Computed values

formula, space group, case, theory, remark, result
L12 MnNi3, Pm-3m, "Sn substituting for Mn, 12.5% Sn", r²SCAN, -, electronic density of states near the Fermi level (within about 0.4 eV) 0.593 states/eV per atom; spin polarization ratio near the Fermi energy -31.64 %; total spin moment per cell 39.35 μ_B; maximum atom-resolved spin moment 3.654 μ_B
Zr3Au3Cu2, P-62m, "(10-10) surface, 5.9 Å film", HSE, -, calculated bandgap energy 0.00 eV
In6Al7, R-3m, "neutral aluminum vacancy (V_Al) (6-fold site), supercell of 26 atoms, under aluminum-rich conditions", mBEEF, doubtful: it includes the strain energy of another functional's geometry, formation energy E_f 0.49 eV
ScPt6In, P4/mmm, "Cd substituting for In, 1 in 4", HSE, doubtful: it includes the strain energy of another functional's geometry, substitution energy 1.04 eV
Zr3Fe, P4/mmm, "(110) facet, film thickness 9.0 Å", EAM (force field), -, E_surf 1.78 J/m²
ordered In0.25Ga0.5Al0.25As, Pm, "neutral aluminum vacancy (V_Al), 32-atom supercell, referenced to the pure elements", r²SCAN, -, formation energy E_f 3.96 eV
Ni5Ge, Cmme, "(110) facet, film thickness 8.1 Å", BEEF-vdW, -, electronic density of states near the Fermi level (within about 0.2 eV) 1.408 states/eV per atom; spin polarization ratio near the Fermi energy -48.65 %; maximum atom-resolved spin moment 0.418 μ_B
TaNb2O6, P4_2/mnm, "(001) facet, film thickness 13.1 Å", GGA-PBEsol, -, calculated bandgap energy 0.00 eV
Sr2Ga3, Fdd2, "(100) facet, film thickness 10.4 Å", GGA-PBEsol, -, electron work function 2.46 eV
ordered PbZr0.5Ti0.5O3, Cm, "substitutional nitrogen on the oxygen site (N_O) (next to 2 Zr), 1/18 substitution", r²SCAN+rVV10, doubtful: it includes the strain energy of another functional's geometry, substitution energy 5.25 eV
CuAl2-type Cr2B, -, "(100) facet, film thickness 10.2 Å", GGA-PBEsol, -, electronic density of states near the Fermi level (within about 0.2 eV) 0.894 states/eV per atom; spin polarization ratio near the Fermi energy 9.38 %; maximum atom-resolved spin moment 1.320 μ_B
YAlO3, Pnma, "Pd substituting for Al, 12.5% Pd", HSE, -, "a-axis length 5.428 Å; length of lattice vector b 7.372 Å; lattice constant c 5.193 Å; ⟨dNN⟩ (dopant site, 6-fold coordination) 2.050 Å; change in average atomic volume 2.564 %"
ordered Rb0.4Na0.6Br, C2/m, "(010) facet, film thickness 6.7 Å", DFT-LDA, doubtful: it includes the strain energy of another functional's geometry, E_surf 0.36 J/m²
Hf6Ga2N, P-3m1, -, r²SCAN, -, calculated bandgap energy 0.00 eV
Co2Pt, I4/mmm, -, r²SCAN, -, electronic density of states near the Fermi level (within about 0.4 eV) 0.866 states/eV per atom; spin polarization ratio near the Fermi energy -64.18 %; maximum atom-resolved spin moment 1.950 μ_B
ZrCo3Si2, C2/m, "neutral silicon vacancy (V_Si) (7-fold site), 36-atom supercell, referenced to the pure elements", r²SCAN, "doubtful: the cells may be in different spin or electronic states, so their differences needn't come from the stated change", formation energy E_f 2.96 eV